Simulation summary

HSE06-D3(BJ)//r2SCAN+rVV10 predicts that the etch step (*N)2(*NH)SiF + H2O(g) → (*N)(*NH)SiF(OH) + *NH (H2O breaking the Si-N back bond (to *N)) on β-Si3N4(0001) with 6.0 NH2 and 6.0 NH per nm² (1.50 nm² cell) (remark: r2SCAN+rVV10 missed its lab check on barriers; a lower path may exist) has an activation energy Ea, referenced to the adsorbed state of 2.57 eV, a transition state energy with respect to the separated reactants of 2.16 eV and an Eb,rev of 1.71 eV. HSE06-D3(BJ)//r2SCAN+rVV10 gives the reaction AsH3(g) → AsH2* + H* (dissociative adsorption) at the two atoms of one dimer (bare Ge and bare Ge) on clean (001) surface of germanium with 2×1 periodicity (A = 2.56 nm² per surface cell) (remark: r2SCAN+rVV10 missed its lab check on barriers) an Ea (relative to the adsorbed state) of 0.80 eV, an ETS relative to separated reactants of -0.17 eV and an energy barrier of the reverse step of 1.67 eV. rev-vdW-DF2//r2SCAN+rVV10 predicts that the reaction O-AlMe2* + NH2 → O-AlMe(CH2)* + NH3 (hydrogen abstraction by a radical; following O-H* + AlMe3 → O-AlMe2* + CH4; the grafted Al is bonded to one O and one OH of the surface) on α-cristobalite SiO2(101) with 4.9 single silanols per nm² (1.63 nm² cell) (remark: not checked against measurements; depends by tenths of an eV on whether the radical is hydrogen-bonded; depends on whether the radical takes a hydrogen bond) has a forward barrier from the adsorbed state of 0.09 eV, a TS energy relative to isolated reactants of -0.35 eV, a reverse barrier from the adsorbed products of 0.46 eV and an overall energy barrier including desorption (largest rise from any state to a subsequent one) of 0.32 eV. rev-vdW-DF2//r2SCAN+rVV10 gives the reaction O-H* + TaCl5 → O-TaCl4* + HCl (first ligand exchange) on amorphous Ta2O5 with 4.7 OH per nm² (1.27 nm² cell) (remark: r2SCAN+rVV10 missed its lab check on barriers; one patch of a glass that a learned potential made; other bonds change too) an Ea (relative to the adsorbed state) of 0.48 eV, an ETS relative to separated reactants of -1.78 eV, a backward barrier from an intermediate of 0.06 eV and an overall energy barrier including desorption (largest rise from any state to a later one) of 0.91 eV. r2SCAN+rVV10 predicts that the reaction O-H* + SiMe3(NMe2) → O-SiMe3* + HNMe2 (first ligand exchange) on Si(111), with one OH on each top Si atom (A = 1.15 nm² per surface cell) (remark: this method missed its lab check on barriers) has an Ea (relative to the adsorbed state) of 0.48 eV, an ETS relative to separated reactants of -0.27 eV, a reverse barrier from the adsorbed products of 1.00 eV and an overall energy barrier including desorption (largest rise from any state to a later one) of 0.48 eV. HSE06-D3(BJ)//r2SCAN+rVV10 predicts that the reaction SiCl2(g) + Cl* → SiCl3* (insertion in a surface bond) at a surface Si atom on Cl-covered Si(001)-(2×1) whose reaction site has one C atom directly underneath (A = 2.36 nm² per surface cell) (remark: not checked against measurements) has an Ea (relative to the adsorbed state) of 0.26 eV, an ETS relative to separated reactants of -0.15 eV, an energy barrier of the reverse step of 1.29 eV and an overall activation energy, largest rise from any state to a later one of 0.26 eV. rev-vdW-DF2//r2SCAN+rVV10 gives the reaction Ru(CO)3(tmm·H)* + H2 → Ru(CO)2(tmm·H)(H2)* + CO on hydroxylated monoclinic ZrO2(-111), with 4.5 bridging OH per nm², carrying the product of O-H* + Ru(tmm)(CO)3 → O-Ru(CO)3(tmm·H)* (A = 1.33 nm² per cell) (remark: not checked against measurements; a lower path may exist; the ligand could probably leave far faster unaided) an activation energy Ea referenced to the adsorbed state of 0.98 eV and an ETS relative to the separated reactants of 0.85 eV. r2SCAN+rVV10 predicts that the reaction Si-O + H2O → Si-OH + H-O of one molecule with one Si-O bond in CaMgSi2O6 glass (for cleavage of one typical Si–O bond of length 1.59 Å, Si center bound to 4 O, departing O bound to 1 Si and 2 Ca, angles at O of 129° and 130° to the bond) (remark: barely checked against measurements; a learned potential made the glass; other bonds change too; probably about 0.2 eV too low, to judge by coupled cluster on molecules; the search is unsure in glasses with a metal; the highest of 2 saddles; includes the molecule's move from another atom, where it may react more easily; the attacked bond doesn't fully break; a higher saddle may lie on the way) has an activation barrier ΔE‡ referenced to the molecule's most stable precursor state at the bond of 1.80 eV. HSE06-D3(BJ)//r2SCAN+rVV10 gives the reaction As (second layer) + Si (top layer) → As (top layer) + Si (second layer) (direct exchange between the top two layers; the two bonded atoms swap places directly, with no adatom or vacancy to help) on clean Si(001)-2×1, strained by +1.5% in its plane (2.44 nm² cell) (remark: not checked against measurements; a bare dimer is flat rather than buckled in some state; its electronic state is in doubt; on this stretched face a flat dimer may be lower) an energy barrier of 1.23 eV and an energy barrier of the reverse step of 2.05 eV. HSE06-D3(BJ)//r2SCAN+rVV10 predicts that the reaction SiH2CH3* → SiH* + CH4(g) (elimination from an adsorbed fragment; the group's CH3 leaves with one of its own H atoms) at the two atoms of one dimer (Ge-SiH2CH3 and Ge-H) on H/Si(001)-(2×1), H-covered everywhere but the reaction site (A = 2.36 nm² per surface cell) (remark: not checked against measurements) has an energy barrier of 2.83 eV and a reverse barrier from the adsorbed products of 1.25 eV. r2SCAN+rVV10 predicts that the reaction Ti(NMe2)4 → C8H23N4Ti* + H* (by C-H scission; Ti(NMe2)4 = tetrakis(dimethylamido)titanium) on bare Mo(110) (1.12 nm² cell) (remark: this method missed its lab check on barriers) has an activation energy Ea referenced to the adsorbed state of 0.44 eV and an ETS relative to the separated reactants of -3.09 eV. ωB97M-V//r2SCAN+rVV10 predicts that the reaction GeH4(g) + H* → GeH3* + H2(g) (exchange with a surface group; the molecule's H atom bonds to the surface group's H atom, and the rest of the molecule stays on the surface) at a surface Al atom on H-covered (0001) surface of AlN (H adatoms at 0.75 per surface atom, 1.00 nm² cell) (remark: not checked against measurements) has an Ea (relative to the adsorbed state) of 1.29 eV, an ETS relative to separated reactants of 0.29 eV and a reverse barrier from the adsorbed products of 1.46 eV. HSE06-D3(BJ)//r2SCAN+rVV10 predicts that the reaction As (adatom) + Ge (top layer) → As (top layer) + Ge (adatom) (an adatom's exchange into the top layer) on clean Ge(001)-2×1 (2.56 nm² cell) (remark: not checked against measurements; its electronic state is in doubt) has an energy barrier of 0.89 eV and an energy barrier of the reverse step of 0.93 eV. rev-vdW-DF2//r2SCAN+rVV10 gives the etch step *Ga + *OH + HF(g) → *Ga-F + H2O(g) (HF turning OH into H2O) on hydroxylated β-Ga2O3(010), with 5.8 terminal OH and 5.8 bridging OH per nm² (simulation cell of 1.37 nm²) (remark: not checked against measurements) a forward barrier from the adsorbed state of 0.24 eV, a TS energy relative to isolated reactants of -0.62 eV and a reverse barrier from the adsorbed products of 0.46 eV. ωB97M-V//r2SCAN+rVV10 gives the etch step *TiF + HF(g) → *TiF-F + H (on 1 O) (HF splitting its H-F bond; once the site has reacted with 1 HF) on bare anatase TiO2 (101) slab (surface area of 1.16 nm² per cell) (remark: not checked against measurements) an activation energy Ea, referenced to the adsorbed state of 1.20 eV, a transition state energy with respect to the separated reactants of 0.45 eV and an Eb,rev of 0.19 eV. rev-vdW-DF2//r2SCAN+rVV10 gives the reaction SiMe3(NMe2) → C5H14NSi* + H* (by C-H scission, on the surface's metal atoms; SiMe3(NMe2) = (dimethylamino)trimethylsilane) on bare tetragonal W2N(001), of the β-Mo2N type (A = 1.46 nm² per cell) (remark: r2SCAN+rVV10 missed its lab check on barriers; a structure isn't fully relaxed; its electronic state is in doubt; the slab has a lower form) an activation energy Ea referenced to the adsorbed state of 0.53 eV and an ETS relative to the separated reactants of -0.89 eV. r2SCAN+rVV10 gives the reaction N (adatom) + As (top layer) → N (top layer) + As (adatom) (an adatom's exchange into the top layer) on clean AlAs (110) (A = 1.36 nm² per surface cell) (remark: not checked against measurements; a lower path may exist) an energy barrier of 0.26 eV and an energy barrier of the reverse step of 1.47 eV. rev-vdW-DF2 on r2SCAN+rVV10 geometries gives the reaction Si-C + H2 → Si-H + H-C of one molecule with one Si-C bond in Si32C16O48H32 supercell representing OSG (SiCOH) with one CH2 bridge per three oxygen bridges (reaction at the bond whose TS lies lowest of those examined) (remark: barely checked against measurements; the glass is a bond-switching model; probably about 0.2 eV too low, to judge by coupled cluster on molecules) an activation barrier ΔE‡ referenced to the molecule's most stable precursor state at the bond of 2.57 eV. r2SCAN+rVV10 gives the reaction Sc (adatom) + Al (top layer) → Sc (top layer) + Al (adatom) (an adatom's exchange into the top layer) on clean AlN (10-10) (A = 1.23 nm² per surface cell) (remark: not checked against measurements) an energy barrier of 1.73 eV and an energy barrier of the reverse step of 2.02 eV. RPBE//r2SCAN+rVV10 predicts that the reaction P (adatom) + Ge (top layer) → P (top layer) + Ge (adatom) (an adatom's exchange into the top layer) on clean Si(001)-2×1 terminated by a monolayer of Ge (A = 2.36 nm² per surface cell) (remark: not checked against measurements) has an energy barrier of 0.62 eV and an energy barrier of the reverse step of 1.05 eV. ωB97M-V//r2SCAN+rVV10 predicts that the reaction SiMe3Cl → SiMe3* + Cl* (dissociative adsorption) on bare α-Al2O3(0001) (1.37 nm² cell) (remark: r2SCAN+rVV10 missed its lab check on barriers) has an Ea (relative to the adsorbed state) of 1.26 eV, an ETS relative to separated reactants of 0.12 eV and an energy barrier of the reverse step of 2.01 eV. r2SCAN+rVV10 predicts that the reaction iPrOH → OiPr* + H* (by O-H scission; iPrOH = isopropanol) on amorphous HfO2 with 6.7 OH per nm² (1.19 nm² cell) (remark: this method missed its lab check on barriers; one patch of a glass that a learned potential made) has an activation energy Ea referenced to the adsorbed state of 0.56 eV and an ETS relative to the separated reactants of -0.69 eV. PBE0-D3(BJ) on r2SCAN+rVV10 geometries gives the reaction Si-Si + NH3 → Si-NH2 + H-Si of one molecule with one Si-Si bond in glassy SiO_x at x = 1.5 (Si44O66 structural model) (reaction at the bond whose TS lies lowest of those examined) (remark: barely checked against measurements; the glass is a bond-switching model; probably about 0.2 eV too low, to judge by coupled cluster on molecules) an activation barrier ΔE‡ referenced to the molecule's most stable precursor state at the bond of 1.28 eV. r2SCAN+rVV10 predicts that the reaction B-O + H2O → B-OH + H-O of one molecule with one B-O bond in Si28B6P4O75 model of BPSG with three B and two P for every 14 Si (reaction at the bond whose TS lies lowest of those examined) (remark: barely checked against measurements; the glass is a bond-switching model; probably about 0.2 eV too low, to judge by coupled cluster on molecules) has an activation barrier ΔE‡ referenced to the molecule's most stable precursor state at the bond of 0.82 eV. RPBE//r2SCAN+rVV10 gives the reaction hexyne → C6H9* + H* (by C-H scission; hexyne = 3-hexyne) on clean Co(0001) (A = 0.84 nm² per cell) (remark: r2SCAN+rVV10 missed its lab check on barriers) an activation energy Ea referenced to the adsorbed state of 0.64 eV and an ETS relative to the separated reactants of -0.64 eV. rev-vdW-DF2//r2SCAN+rVV10 gives the etch step *CuBr + *Br → CuBr2(g) (the Cu is an adatom, and takes Br from the terrace) on Cu(111) with 1.1 Br per nm² on its terrace (0.88 nm² cell) (remark: not checked against measurements; a higher saddle may lie on the way) a reaction barrier of 0.10 eV and a reverse barrier from the adsorbed products of 0.17 eV. r2SCAN+rVV10 predicts that the reaction Ta(NMe2)5 → Ta(NMe2)4* + NMe2* (Ta(NMe2)5 = pentakis(dimethylamido)tantalum) on clean Ru(0001) (A = 1.01 nm² per cell) (remark: this method missed its lab check on barriers; crowded by its periodic images) has an activation energy Ea referenced to the adsorbed state of 0.08 eV and an ETS relative to the separated reactants of -2.32 eV. RPBE//r2SCAN+rVV10 gives the etch step *WCl3 + *Cl → WCl4(g) (the W is an adatom, and takes Cl from the terrace) on W(110) whose terrace holds 5.3 Cl atoms per nm² (surface area of 1.13 nm² per cell) (remark: not checked against measurements) an activation energy referenced to the starting configuration of the path of 0.74 eV and a reverse barrier from the adsorbed products of 0.12 eV. PBE0-D3(BJ) on r2SCAN+rVV10 geometries predicts that the reaction Ge-O + H2O → Ge-OH + H-O of one molecule with one Ge-O bond in amorphous GeO2 (at one 1.75 Å bond picked as typical, with the attacked Ge bonded to 4 O, and the leaving O to 2 Ge at an angle of 132° to the bond) (remark: barely checked against measurements; a learned potential made the glass; other bonds change too; probably about 0.2 eV too low, to judge by coupled cluster on molecules; the attacked bond doesn't fully break) has an activation barrier ΔE‡ referenced to the molecule's most stable precursor state at the bond of 1.45 eV.